Simulation summary

- Ga2O3 (amorphous), reaction Ga-O + H2S → Ga-SH + H-O of one molecule with one Ga-O bond, before reaction, molecule next to a 1.85 Å scissile bond chosen as representative, where the attacked gallium has 5 O ligands and the leaving oxygen binds 2 Ga at 126° to the bond: r2SCAN+rVV10 (remark: a learned potential made the glass; other bonds change too) separation between the Ga under attack and the departing O 1.83 Å, internuclear distance r between the attacked gallium and the sulfur of the attacking molecule 2.69 Å, S–H distance (S from the molecule, H the transferred atom) 1.36 Å, distance between the leaving O and the transferred H 3.90 Å
- InGaZnO4 (amorphous), reaction Ga-O + HCl → Ga-Cl + H-O of one molecule with one Ga-O bond, at one 1.87 Å bond picked as typical, with the attacked Ga bonded to 5 O, and the leaving O to 1 Ga, 2 Zn and 1 In at angles of 103°, 106° and 131° to the bond, in the product: r2SCAN+rVV10 (remark: a learned potential made the glass; other bonds change too; the molecule falls apart with no barrier; the attacked bond doesn't fully break) separation between the Ga under attack and the departing O 2.01 Å, internuclear distance r between the attacked gallium and the chlorine of the attacking molecule 2.27 Å, Cl–H distance (Cl from the molecule, H the transferred atom) 3.71 Å, distance between the leaving O and the transferred H 1.00 Å